Relaxed structures from a DFT study of ZrCp(NMe2)3 adsorbed on fluorinated monoclinic ZrO2(-111), with 18.0 F per nm²

They can include metastable forms and reference structures, such as a clean host or a free molecule. Learned potentials proposed many of the starting structures, and made any amorphous part.

A slab (C11F48H23N3O48Zr37), relaxed in r2SCAN+rVV10 with the first 48 atoms held:
170
Lattice="11.9703 0 0 -4.9808 11.1149 0 0 0 35" pbc="T T F"
F 9.416 1.998 5.005
F 3.769 5.708 5.004
F -1.879 9.416 5
F 6.556 1.361 5.582
F 0.907 5.067 5.582
F 7.224 8.771 5.582
F 2.499 2.95 5.812
F 8.819 6.657 5.812
F 3.168 10.36 5.813
F -0.054 2.424 5.918
F 6.268 6.127 5.92
F 0.618 9.832 5.919
F 1.662 0.015 6.116
F 7.983 3.722 6.116
F 2.332 7.427 6.116
F 10.669 0.321 6.457
F 5.018 4.027 6.457
F -0.633 7.733 6.457
Zr 9.733 2.516 6.792
Zr 4.082 6.221 6.792
Zr -1.568 9.925 6.79
O 4.276 0.652 6.855
O -1.375 4.358 6.854
O 4.945 8.062 6.856
Zr 6.382 0.217 7.083
Zr 0.731 3.923 7.081
Zr 7.05 7.628 7.082
Zr 3.832 2.529 7.253
Zr -1.818 6.235 7.253
Zr 4.502 9.94 7.253
F 8.421 0.907 7.529
F 2.77 4.612 7.528
F -2.88 8.319 7.529
Zr 0.495 0.382 7.725
Zr 6.815 4.087 7.724
Zr 1.165 7.793 7.724
F 1.828 2.098 7.913
F 8.149 5.802 7.914
F 2.499 9.507 7.915
O 5.924 2.207 7.965
O 0.273 5.912 7.965
O 6.593 9.617 7.966
O -0.662 2.122 8.224
O 5.658 5.827 8.225
O 0.008 9.533 8.225
O 8.57 3.279 8.473
O 2.92 6.984 8.473
O -2.73 10.69 8.473
O 3.842 2.977 9.216
O -1.801 6.668 9.197
O 4.526 10.402 9.19
O 6.648 0.266 9.521
O 1.003 3.884 9.522
O 7.354 7.656 9.518
O 0.239 0.299 9.845
O 6.551 4.004 9.84
O 0.883 7.715 9.826
Zr 5.539 2.047 10.147
Zr -0.066 5.711 10.121
Zr 6.203 9.428 10.131
O 4.928 7.859 10.218
O 4.245 0.467 10.327
O -1.39 4.151 10.306
Zr 6.044 6.08 10.337
Zr 0.396 9.774 10.306
Zr -0.271 2.358 10.353
Zr 8.617 3.55 10.53
Zr 2.958 7.227 10.544
Zr -2.689 10.951 10.525
O 9.733 1.74 10.59
O 4.116 5.435 10.62
O -1.582 9.138 10.577
Zr 8.429 0.178 10.745
Zr -2.854 7.559 10.74
Zr 2.771 3.897 10.816
O 2.436 9.33 10.992
O 1.793 1.885 11.129
O 8.097 5.624 11.059
O 1.698 5.662 11.202
O 7.333 1.99 11.383
O -4.003 9.362 11.382
O 4.461 2.929 11.724
O -1.141 6.564 11.699
O 5.111 10.301 11.674
O 6.124 6.469 12.426
O 0.424 10.005 12.38
O -0.225 2.668 12.465
O 8.994 3.822 12.63
O 3.525 7.67 12.589
O -2.352 11.045 12.655
O 8.042 0.002 12.91
O -3.182 7.434 12.927
F 0.046 0.141 12.975
O 2.405 3.669 13.045
F 6.465 3.908 12.965
F 0.899 7.534 13.011
Zr 2.211 9.184 13.095
Zr 1.494 1.757 13.22
Zr 7.858 5.571 13.164
F 5.668 1.293 13.333
Zr -1.053 7.169 13.636
F 6.227 8.861 13.551
Zr -3.619 9.472 13.596
Zr 7.628 2.074 13.737
Zr 4.502 3.386 13.697
F 0.133 5.087 13.695
Zr 5.052 10.836 13.66
O 9.7 1.673 13.945
Zr -1.4 3.492 14.042
O 4.129 5.323 13.989
Zr -0.627 10.802 14.017
Zr 4.893 7.162 14.058
O -1.606 9.04 14.079
F 3.442 1.654 14.231
F -2.237 5.596 14.371
F 3.913 9.242 14.479
Zr 2.031 5.107 14.697
F 1.127 9.716 14.748
F 1.577 0.121 14.793
F 0.666 2.79 14.807
F 6.723 6.108 14.777
F 8.236 3.717 14.857
F 2.629 7.037 14.917
F 5.881 2.921 15.087
F 7.567 0.943 15.285
F -0.111 6.967 15.328
F 8.033 8.582 15.28
F 5.953 10.699 15.365
F 3.228 3.668 15.497
F -1.359 3.635 15.934
F -0.648 11.069 15.903
F 1.347 5.038 16.443
N 5.061 7.401 16.386
H 7.894 5.177 16.537
H 5.242 5.274 16.467
H 3.106 8.241 16.747
H 4.448 9.408 16.721
H -2.408 7.284 16.77
H 3.642 5.9 16.984
C 4.723 6.088 16.97
C 4.156 8.402 17.01
H -3.293 11.046 17.11
C 8.104 5.736 17.431
H -2.533 9.488 17.405
H 11.345 0.281 17.58
C -2.98 6.825 17.56
C -3.225 10.217 17.82
H 5.004 6.011 18.04
Zr 6.685 7.759 18.128
H 4.199 8.341 18.109
N 7.437 9.64 18.058
C 6.492 10.696 18.411
C 7.578 5.449 18.712
H 5.513 10.29 18.675
H -2.797 10.618 18.752
H 6.875 4.661 18.945
C -2.964 7.217 18.921
H 11.835 0.147 19.282
H -2.389 8.027 19.341
C 8.14 6.357 19.634
H 4.092 6.557 19.745
N 5.664 7.965 19.939
C 4.705 7.04 20.508
H 7.092 9.351 20.637
H 7.932 6.399 20.692
C 6.297 8.708 21.015
H 5.188 6.246 21.102
H 4.016 7.567 21.183
H 5.564 9.34 21.537
H 6.737 8.037 21.771

A slab (C11F48H23N3O48Zr37), relaxed in r2SCAN+rVV10 with the first 48 atoms held:
170
Lattice="11.9703 0 0 -4.9808 11.1149 0 0 0 35" pbc="T T F"
F 9.416 1.998 5.005
F 3.769 5.708 5.004
F -1.879 9.416 5
F 6.556 1.361 5.582
F 0.907 5.067 5.582
F 7.224 8.771 5.582
F 2.499 2.95 5.812
F 8.819 6.657 5.812
F 3.168 10.36 5.813
F -0.054 2.424 5.918
F 6.268 6.127 5.92
F 0.618 9.832 5.919
F 1.662 0.015 6.116
F 7.983 3.722 6.116
F 2.332 7.427 6.116
F 10.669 0.321 6.457
F 5.018 4.027 6.457
F -0.633 7.733 6.457
Zr 9.733 2.516 6.792
Zr 4.082 6.221 6.792
Zr -1.568 9.925 6.79
O 4.276 0.652 6.855
O -1.375 4.358 6.854
O 4.945 8.062 6.856
Zr 6.382 0.217 7.083
Zr 0.731 3.923 7.081
Zr 7.05 7.628 7.082
Zr 3.832 2.529 7.253
Zr -1.818 6.235 7.253
Zr 4.502 9.94 7.253
F 8.421 0.907 7.529
F 2.77 4.612 7.528
F -2.88 8.319 7.529
Zr 0.495 0.382 7.725
Zr 6.815 4.087 7.724
Zr 1.165 7.793 7.724
F 1.828 2.098 7.913
F 8.149 5.802 7.914
F 2.499 9.507 7.915
O 5.924 2.207 7.965
O 0.273 5.912 7.965
O 6.593 9.617 7.966
O -0.662 2.122 8.224
O 5.658 5.827 8.225
O 0.008 9.533 8.225
O 8.57 3.279 8.473
O 2.92 6.984 8.473
O -2.73 10.69 8.473
O 3.855 2.974 9.201
O -1.794 6.659 9.205
O 4.519 10.365 9.203
O 6.651 0.258 9.524
O 1.014 3.954 9.531
O 7.336 7.658 9.525
O 0.234 0.274 9.843
O 6.549 4 9.849
O 0.895 7.697 9.846
Zr -0.073 5.71 10.129
Zr 5.528 2.045 10.161
Zr 6.217 9.443 10.155
O 4.237 0.461 10.305
Zr -0.276 2.355 10.323
Zr 6.035 6.077 10.326
O 4.917 7.885 10.31
Zr 0.388 9.789 10.341
O -1.394 4.164 10.36
O 9.676 1.744 10.503
O 4.068 5.464 10.544
Zr 2.956 7.255 10.548
Zr -2.683 10.941 10.537
Zr 8.613 3.546 10.553
O -1.575 9.129 10.588
Zr 8.44 0.174 10.736
Zr -2.868 7.551 10.747
Zr 2.812 3.876 10.781
O 1.832 1.893 11
O 8.106 5.62 11.035
O 2.434 9.343 11.032
O 7.284 1.963 11.405
O 1.675 5.663 11.408
O -3.987 9.34 11.416
O 4.492 2.963 11.723
O -1.166 6.582 11.693
O 5.196 10.395 11.705
O -0.324 2.32 12.315
O 6.074 6.353 12.39
O 0.43 10.154 12.412
O 3.308 7.555 12.641
O 2.575 0.011 12.681
O 8.755 3.738 12.709
O 8.078 0.032 12.915
O 2.317 3.657 12.893
O -3.21 7.323 12.947
F 0.818 7.558 12.924
Zr 1.386 1.811 13.072
Zr 7.767 5.498 13.145
Zr 2.147 9.259 13.135
F 6.381 3.776 13.396
F -4.784 11.113 13.422
F 5.459 1.415 13.549
F -0.119 4.88 13.5
F 6.194 8.776 13.492
Zr 7.696 2.031 13.605
Zr -1.131 6.954 13.634
Zr 1.932 5.677 13.744
Zr -3.558 9.324 13.655
Zr 5.109 10.838 13.724
Zr 4.31 3.361 13.797
O 4.029 5.322 13.782
O -1.496 8.882 13.927
O 9.703 1.644 14.129
Zr 4.871 7.141 14.106
Zr -0.76 10.816 14.157
F 3.88 9.293 14.43
F 3.12 1.771 14.453
F -2.36 5.486 14.536
F 0.29 2.394 14.8
F 6.652 5.999 14.766
F 1.014 9.631 14.776
Zr 10.423 3.407 15.021
F 0.326 6.661 15.028
F 2.76 7.135 14.958
F -2.788 10.658 15.059
F 7.245 1.091 15.223
F 8.339 3.483 15.196
F 2.084 4.466 15.25
F 7.944 8.409 15.267
F 5.877 10.548 15.479
F 5.072 3.291 15.555
F 4.549 0.167 15.961
F 5.101 7.523 15.951
H -2.244 7.366 16.108
F -0.427 4.52 16.239
H 9.25 0.726 16.63
H 7.579 6.428 16.749
H -0.216 0.934 16.808
N 10.325 2.516 17.026
H 8.253 2.096 17.134
H -0.82 7.025 17.129
C -1.904 7.115 17.127
H 0.483 2.495 17.233
C 9.204 1.595 17.287
C -0.372 1.839 17.398
H 1.717 4.078 17.597
N -2.541 5.899 17.599
H 2.313 5.725 17.669
C 7.99 6.073 17.695
H -2.197 7.984 17.733
H 7.496 5.134 17.943
C 1.789 4.95 18.244
H 9.249 1.224 18.311
Zr -1.313 4.455 18.385
H -0.399 1.546 18.451
H 7.726 6.824 18.454
N 0.484 5.411 18.672
H 1.207 7.355 18.969
H 2.423 4.688 19.105
H 7.955 3.059 19.45
C 0.61 6.596 19.493
H -0.363 7.046 19.701
C 8.841 3.464 19.914
H 10.204 1.702 20.046
C 10.034 2.754 20.206
H 8.296 5.586 20.28
C 9.019 4.79 20.357
H 1.108 6.393 20.455
C -1.031 3.643 20.824
C -1.661 4.901 20.915
H -0.03 3.408 21.155
H -1.229 5.793 21.338

A slab (C11F48H23N3O48Zr37), relaxed in r2SCAN+rVV10 with the first 48 atoms held:
170
Lattice="11.9703 0 0 -4.9808 11.1149 0 0 0 35" pbc="T T F"
F 9.416 1.998 5.005
F 3.769 5.708 5.004
F -1.879 9.416 5
F 6.556 1.361 5.582
F 0.907 5.067 5.582
F 7.224 8.771 5.582
F 2.499 2.95 5.812
F 8.819 6.657 5.812
F 3.168 10.36 5.813
F -0.054 2.424 5.918
F 6.268 6.127 5.92
F 0.618 9.832 5.919
F 1.662 0.015 6.116
F 7.983 3.722 6.116
F 2.332 7.427 6.116
F 10.669 0.321 6.457
F 5.018 4.027 6.457
F -0.633 7.733 6.457
Zr 9.733 2.516 6.792
Zr 4.082 6.221 6.792
Zr -1.568 9.925 6.79
O 4.276 0.652 6.855
O -1.375 4.358 6.854
O 4.945 8.062 6.856
Zr 6.382 0.217 7.083
Zr 0.731 3.923 7.081
Zr 7.05 7.628 7.082
Zr 3.832 2.529 7.253
Zr -1.818 6.235 7.253
Zr 4.502 9.94 7.253
F 8.421 0.907 7.529
F 2.77 4.612 7.528
F -2.88 8.319 7.529
Zr 0.495 0.382 7.725
Zr 6.815 4.087 7.724
Zr 1.165 7.793 7.724
F 1.828 2.098 7.913
F 8.149 5.802 7.914
F 2.499 9.507 7.915
O 5.924 2.207 7.965
O 0.273 5.912 7.965
O 6.593 9.617 7.966
O -0.662 2.122 8.224
O 5.658 5.827 8.225
O 0.008 9.533 8.225
O 8.57 3.279 8.473
O 2.92 6.984 8.473
O -2.73 10.69 8.473
O 3.85 2.957 9.203
O -1.794 6.679 9.19
O 4.518 10.372 9.216
O 6.669 0.246 9.547
O 1.008 3.948 9.517
O 7.321 7.657 9.512
O 0.221 0.291 9.842
O 6.55 3.987 9.841
O 0.895 7.703 9.841
Zr -0.089 5.724 10.122
Zr 5.541 2.03 10.152
Zr 6.222 9.437 10.151
O 4.249 0.464 10.316
Zr -0.281 2.366 10.334
O -1.407 4.167 10.282
Zr 6.033 6.067 10.318
O 4.926 7.87 10.324
Zr 0.398 9.782 10.359
Zr 8.618 3.54 10.522
O 4.064 5.445 10.531
Zr 2.952 7.246 10.538
Zr -2.691 10.951 10.545
O 9.717 1.73 10.571
O -1.565 9.149 10.584
Zr -2.874 7.59 10.733
Zr 8.44 0.147 10.787
Zr 2.791 3.883 10.763
O 1.785 1.906 11.027
O 8.098 5.615 11.017
O 2.455 9.308 11.06
O 7.322 1.954 11.41
O 1.663 5.664 11.374
O -3.97 9.373 11.361
O 4.505 2.968 11.701
O -1.193 6.614 11.664
O 5.142 10.315 11.744
O -0.242 2.685 12.384
O 6.04 6.247 12.392
O 0.465 10.113 12.422
O 8.952 3.78 12.643
O 3.318 7.445 12.628
O 2.64 0.078 12.672
F 0.168 0.137 12.931
O 2.388 3.704 12.908
O -3.253 7.397 12.88
F 0.794 7.547 12.92
O 3.084 11.066 12.979
Zr 1.498 1.835 13.121
Zr 7.822 5.526 13.12
F 6.489 3.775 13.227
Zr 2.179 9.193 13.182
F -0.116 5.01 13.351
F 6.299 8.641 13.366
F 5.528 1.403 13.476
Zr 7.698 1.977 13.632
Zr -1.191 7.078 13.61
Zr 4.419 3.404 13.725
Zr 1.92 5.739 13.749
Zr 5.223 10.771 13.73
Zr -3.636 9.404 13.768
O 9.754 1.561 13.85
O -1.53 8.979 13.921
O 3.982 5.322 14.012
Zr -1.399 3.417 14.106
Zr 4.92 7.094 14.055
Zr -0.718 10.845 14.132
F 4.063 9.164 14.347
F 3.224 1.858 14.436
F -2.37 5.561 14.411
F 0.322 2.183 14.745
F 6.723 6.012 14.746
F 1.045 9.667 14.79
F 2.538 7.354 14.868
F 8.466 3.409 14.963
F 6.731 10.3 15.008
F -2.791 10.812 15.021
F 0.113 6.682 15.065
F 7.258 1.106 15.265
F 1.759 4.6 15.269
F 8.278 8.216 15.271
F 5.331 3.226 15.404
F 4.577 0.212 15.935
F -1.051 3.939 15.893
F 5.002 7.343 15.933
H 3.397 10.569 16.266
H 9.329 1.963 16.477
C 4.372 10.844 16.642
C 9.826 1.067 16.809
H 1.39 9.149 17.443
C 5.237 9.995 17.392
H 5.159 8.923 17.475
C 10.982 1.025 17.611
H 7.126 2.127 17.602
H 7.953 3.683 17.807
H -0.392 1.882 17.889
H 2.977 8.624 18.037
C 6.238 10.79 17.968
C 7.427 2.877 18.341
C 2.03 9.074 18.336
H 0.274 11.042 18.472
H 7.056 10.431 18.575
H 6.501 3.303 18.753
H 1.537 8.375 19.026
N 2.224 10.369 18.959
Zr 8.921 0.377 19.102
C 0.936 10.932 19.342
N 8.241 2.289 19.389
H 6.045 0.796 19.805
H 9.173 4.095 19.987
H 0.427 10.279 20.066
C 8.596 3.255 20.404
H 11.303 1.291 20.567
H 7.699 3.682 20.875
N 4.79 10.999 20.9
H 9.192 2.785 21.188
C 11.015 0.516 21.286
H 6.863 10.909 21.347
H 3.461 9.509 21.522
C 4.399 9.968 21.836
H 5.162 9.179 21.912
H 10.931 1.004 22.268
H 4.258 10.379 22.846

A slab (C11F48H23N3O48Zr37), relaxed in r2SCAN+rVV10 with the first 48 atoms held:
170
Lattice="11.9703 0 0 -4.9808 11.1149 0 0 0 35" pbc="T T F"
F 9.416 1.998 5.005
F 3.769 5.708 5.004
F -1.879 9.416 5
F 6.556 1.361 5.582
F 0.907 5.067 5.582
F 7.224 8.771 5.582
F 2.499 2.95 5.812
F 8.819 6.657 5.812
F 3.168 10.36 5.813
F -0.054 2.424 5.918
F 6.268 6.127 5.92
F 0.618 9.832 5.919
F 1.662 0.015 6.116
F 7.983 3.722 6.116
F 2.332 7.427 6.116
F 10.669 0.321 6.457
F 5.018 4.027 6.457
F -0.633 7.733 6.457
Zr 9.733 2.516 6.792
Zr 4.082 6.221 6.792
Zr -1.568 9.925 6.79
O 4.276 0.652 6.855
O -1.375 4.358 6.854
O 4.945 8.062 6.856
Zr 6.382 0.217 7.083
Zr 0.731 3.923 7.081
Zr 7.05 7.628 7.082
Zr 3.832 2.529 7.253
Zr -1.818 6.235 7.253
Zr 4.502 9.94 7.253
F 8.421 0.907 7.529
F 2.77 4.612 7.528
F -2.88 8.319 7.529
Zr 0.495 0.382 7.725
Zr 6.815 4.087 7.724
Zr 1.165 7.793 7.724
F 1.828 2.098 7.913
F 8.149 5.802 7.914
F 2.499 9.507 7.915
O 5.924 2.207 7.965
O 0.273 5.912 7.965
O 6.593 9.617 7.966
O -0.662 2.122 8.224
O 5.658 5.827 8.225
O 0.008 9.533 8.225
O 8.57 3.279 8.473
O 2.92 6.984 8.473
O -2.73 10.69 8.473
O 3.865 2.984 9.192
O -1.787 6.686 9.203
O 4.534 10.404 9.225
O 1.009 3.959 9.525
O 6.677 0.246 9.554
O 7.359 7.678 9.568
O 0.235 0.287 9.805
O 6.541 3.994 9.834
O 0.899 7.719 9.842
Zr 5.549 2.028 10.153
O -1.44 4.154 10.176
Zr -0.12 5.723 10.167
O 4.919 7.865 10.196
Zr 6.217 9.45 10.192
O 4.233 0.47 10.29
Zr 6.05 6.086 10.316
Zr -0.3 2.354 10.357
Zr 0.4 9.795 10.358
Zr 8.607 3.558 10.501
Zr 2.969 7.277 10.501
Zr -2.7 10.976 10.522
O 9.728 1.731 10.644
O 4.096 5.456 10.602
O -1.566 9.172 10.578
Zr 2.786 3.886 10.73
Zr 8.46 0.131 10.803
Zr -2.83 7.577 10.764
O 1.786 1.94 11.01
O 8.091 5.591 11.041
O 2.463 9.316 11.069
O 7.329 1.972 11.409
O 1.688 5.707 11.369
O -3.964 9.436 11.448
O 4.451 2.875 11.686
O -1.191 6.539 11.734
O 5.111 10.134 11.788
F -0.234 0.802 12.274
O -0.123 3.196 12.314
O 6.147 6.541 12.37
O 0.617 10.344 12.388
O 8.968 3.772 12.63
O 3.366 7.508 12.604
O 2.509 0.127 12.711
O -3.252 7.426 12.849
O 2.425 3.756 12.897
F 0.794 7.648 12.946
O 8.184 0.065 13.007
F 6.39 3.935 12.952
Zr 1.418 1.909 13.083
Zr 7.815 5.552 13.156
Zr 2.237 9.269 13.19
O -1.361 9.14 13.422
F 5.654 1.558 13.563
Zr 7.758 2.117 13.597
Zr 2.107 5.848 13.564
Zr -3.387 9.46 13.629
Zr 4.413 3.465 13.676
F 0.024 5.362 13.748
O 4.138 5.427 13.8
Zr -1.211 7.232 13.779
F 6.481 8.924 13.841
Zr 5.284 10.976 13.793
O 9.826 1.787 13.986
Zr -1.311 3.651 13.954
Zr 5.005 7.243 13.986
Zr -0.609 10.969 14.087
F 0.422 0.045 14.314
F 4.113 9.255 14.341
F 3.205 1.859 14.358
F -2.367 5.567 14.352
F 0.445 2.626 14.705
F 7.952 3.804 14.788
F 6.803 6.29 14.755
F 2.398 7.525 14.752
F 1.04 9.77 14.766
F -2.914 8.088 15.102
F 2.025 4.899 15.241
F -2.366 10.539 15.164
F 7.618 1.174 15.318
F 5.293 3.377 15.38
F -0.259 7.297 15.442
F 4.817 0.508 15.824
F -1.349 3.896 15.862
F 4.749 7.11 15.877
N 5.338 10.9 16.054
H 5.734 8.812 16.322
H 7.189 9.841 16.277
H -0.021 1.164 16.358
H 10.343 1.891 16.401
H 2.017 8.556 16.532
C 10.908 0.996 16.65
C 6.139 9.778 16.596
H 8.094 3.318 16.807
H 3.608 9.008 17.145
H 5.841 2.015 17.41
C 2.544 8.908 17.414
H 0.059 9.489 17.399
H 10.956 0.894 17.744
C 7.893 2.795 17.725
H 6.145 9.819 17.688
Zr 8.486 0.35 17.899
N 1.983 10.164 17.889
C 6.695 2.131 18.059
H 2.487 8.114 18.17
C 0.582 10.007 18.21
H 0.103 10.97 18.355
C 8.786 2.677 18.819
H 9.781 3.097 18.86
H 0.461 9.4 19.119
C 6.85 1.599 19.363
N 4.713 10.61 19.363
H 3.673 8.781 19.561
H 10.881 1.212 19.739
C 8.135 1.946 19.835
H 6.122 1.022 19.91
H 5.404 8.684 19.902
C 4.509 9.319 19.994
H 6.727 10.784 19.979
C 10.743 0.188 20.086
H 8.549 1.672 20.792
H 4.31 9.437 21.07
H 10.524 0.232 21.165

A slab (F48O48Zr36), relaxed in r2SCAN+rVV10 with the first 48 atoms held:
132
Lattice="11.9703 0 0 -4.9808 11.1149 0 0 0 28" pbc="T T F"
F 9.416 1.998 5.005
F 3.769 5.708 5.004
F -1.879 9.416 5
F 6.556 1.361 5.582
F 0.907 5.067 5.582
F 7.224 8.771 5.582
F 2.499 2.95 5.812
F 8.819 6.657 5.812
F 3.168 10.36 5.813
F -0.054 2.424 5.918
F 6.268 6.127 5.92
F 0.618 9.832 5.919
F 1.662 0.015 6.116
F 7.983 3.722 6.116
F 2.332 7.427 6.116
F 10.669 0.321 6.457
F 5.018 4.027 6.457
F -0.633 7.733 6.457
Zr 9.733 2.516 6.792
Zr 4.082 6.221 6.792
Zr -1.568 9.925 6.79
O 4.276 0.652 6.855
O -1.375 4.358 6.854
O 4.945 8.062 6.856
Zr 6.382 0.217 7.083
Zr 0.731 3.923 7.081
Zr 7.05 7.628 7.082
Zr 3.832 2.529 7.253
Zr -1.818 6.235 7.253
Zr 4.502 9.94 7.253
F 8.421 0.907 7.529
F 2.77 4.612 7.528
F -2.88 8.319 7.529
Zr 0.495 0.382 7.725
Zr 6.815 4.087 7.724
Zr 1.165 7.793 7.724
F 1.828 2.098 7.913
F 8.149 5.802 7.914
F 2.499 9.507 7.915
O 5.924 2.207 7.965
O 0.273 5.912 7.965
O 6.593 9.617 7.966
O -0.662 2.122 8.224
O 5.658 5.827 8.225
O 0.008 9.533 8.225
O 8.57 3.279 8.473
O 2.92 6.984 8.473
O -2.73 10.69 8.473
O 3.856 2.997 9.212
O -1.802 6.671 9.192
O 4.526 10.392 9.211
O 6.658 0.277 9.544
O 1.01 3.892 9.492
O 7.339 7.653 9.518
O 6.548 3.998 9.841
O 0.885 7.716 9.809
O 0.24 0.288 9.852
Zr -0.055 5.688 10.079
Zr 5.539 2.037 10.158
Zr 6.196 9.44 10.167
O 4.227 0.463 10.27
Zr -0.276 2.357 10.325
O -1.387 4.147 10.276
Zr 6.046 6.072 10.316
O 4.913 7.873 10.289
Zr 0.393 9.784 10.335
Zr 8.614 3.554 10.542
Zr 2.926 7.238 10.538
Zr -2.685 10.934 10.532
O 9.722 1.748 10.557
O 4.114 5.453 10.602
O -1.574 9.119 10.615
Zr -2.882 7.543 10.736
Zr 8.448 0.193 10.778
Zr 2.791 3.904 10.803
O 2.45 9.349 10.995
O 1.802 1.906 11.068
O 8.09 5.61 11.077
O 1.691 5.65 11.194
O 7.334 1.995 11.416
O -4.004 9.342 11.41
O 4.423 2.895 11.73
O -1.174 6.487 11.662
O 5.187 10.357 11.751
O -0.261 2.571 12.411
O 6.178 6.524 12.384
O 0.446 10.222 12.38
F 0.809 7.745 12.54
O 9.049 3.85 12.634
O 3.38 7.626 12.646
O -2.393 11.08 12.658
O 8.063 0.015 12.937
F 6.475 3.931 12.923
O -3.138 7.37 12.91
Zr 1.502 1.783 13.129
O 2.349 3.678 13.083
Zr 2.164 9.289 13.093
Zr 7.892 5.544 13.232
F 0.166 0.061 13.402
F 5.614 1.347 13.408
Zr -0.903 7.057 13.506
F 0.136 4.98 13.599
O 4.164 5.292 13.63
F 6.246 8.838 13.645
Zr 4.514 3.355 13.719
Zr -3.526 9.342 13.659
Zr 7.604 2.088 13.782
Zr 4.897 7.118 13.847
Zr 5.066 10.825 13.793
O -1.442 8.897 13.946
O 9.669 1.667 14.001
Zr -1.372 3.443 14.08
Zr -0.697 10.805 14.122
F 3.34 1.696 14.305
F -2.13 5.628 14.418
F 3.892 9.194 14.498
Zr 2.119 5.242 14.618
F 1.051 9.605 14.746
F 0.487 2.439 14.776
F 8.239 3.817 14.822
F 6.607 6.123 14.793
F 0.762 6.935 14.808
F -2.76 10.723 15.021
F 5.961 2.99 15.076
F 7.541 0.924 15.291
F 3.328 6.792 15.346
F 8.116 8.372 15.276
F 3.396 3.878 15.482
F 5.827 10.644 15.54
F 4.697 0.246 15.881
F -1.365 3.647 15.955
F 1.19 4.764 16.168
